We ran r²SCAN+rVV10 on Ta<sub>B</sub> in h-BN (space group P6<sub>3</sub>/mmc) and found that its Ta–N nearest-neighbour bond length for charge +2 is 1.87 Å, its displacement of Ta from the lattice site in charge state +2 is 1.10 Å, its Ta–N nearest-neighbour bond length for charge +1 is 1.91 Å, its displacement of Ta from the lattice site in charge state +1 is 1.22 Å, its Ta–N nearest-neighbour bond length for charge 0 is 1.96 Å and its displacement of Ta from the lattice site in charge state 0 is 1.32 Å.

When Ta<sub>In</sub> in ordered In<sub>0.125</sub>Al<sub>0.875</sub>N (space group Cm) (atomically ordered alloy) is calculated with DD-RSH-CAM, the Ta–N nearest-neighbour bond length for charge +2 is 1.92 Å, the displacement of Ta from the lattice site in charge state +2 is 0.04 Å, the Ta–N nearest-neighbour bond length for charge +1 is 1.96 Å, the displacement of Ta from the lattice site in charge state +1 is 0.10 Å, the Ta–N nearest-neighbour bond length for charge 0 is 1.94 Å and the displacement of Ta from the lattice site in charge state 0 is 0.22 Å.

We ran DD-RSH-CAM on Ta<sub>Al</sub> in w-AlN and found that its Ta–N nearest-neighbour bond length for charge +2 is 1.92 Å, its displacement of Ta from the lattice site in charge state +2 is 0.05 Å, its Ta–N nearest-neighbour bond length for charge +1 is 1.96 Å, its displacement of Ta from the lattice site in charge state +1 is 0.18 Å, its Ta–N nearest-neighbour bond length for charge 0 is 2.04 Å and its displacement of Ta from the lattice site in charge state 0 is 0.29 Å.

When Ta<sub>Al</sub> in YAl<sub>3</sub>N<sub>4</sub> (space group Cm) (chemically ordered alloy, 2a site, 4 N neighbors, mean bond length 1.95 Å) is calculated with r2SCAN meta-GGA, the Ta–N nearest-neighbour bond length for charge +2 is 1.92 Å, the displacement of Ta from the lattice site in charge state +2 is 0.07 Å, the Ta–N nearest-neighbour bond length for charge +1 is 1.95 Å, the displacement of Ta from the lattice site in charge state +1 is 0.16 Å, the Ta–N nearest-neighbour bond length for charge 0 is 1.95 Å and the displacement of Ta from the lattice site in charge state 0 is 0.24 Å.